| compound | symmetry | theory | remark | ΔH<sub>mix</sub> relative to CaIrO<sub>3</sub> (Cmcm) and CaIrS<sub>3</sub> (Cmcm) [meV atom⁻¹] |
|---|---|---|---|---|
| Ca2Ir2SO5 | Cm | r²SCAN | doubtful: it includes the strain energy of another functional's geometry | 102.5 |
| Ca<sub>2</sub>Ir<sub>2</sub>S<sub>5</sub>O | Amm2, No. 38 | GGA-PBE | doubtful: the cell and its end members may not have kept one structure | 12.04 |